DFT results

According to HSE, an Au interstitial (Au$_{\mathrm{i}}$) in alpha-tin monoxide (P4/nmm) has a closest gold–tin distance, charge state +1 of 2.54 Å.